formula, case, theory, remark, Arrhenius E_des for intact molecular desorption at 250 °C [eV], "150 °C rate constant for desorption as the intact molecule, as log10(k/s⁻¹)", "250 °C rate constant for desorption as the intact molecule, as log10(k/s⁻¹)"
"aminated monoclinic HfO2(001), with 3.8 bridging NH2 and 3.8 bridging OH per nm²", "RuO4 adsorbed, 1.06 nm² cell", transition-state theory on HSE06-D3(BJ)//r²SCAN+rVV10, not checked against measurements; includes a rearrangement of the surface; the slab has a lower form, 0.47, 11.6, 12.7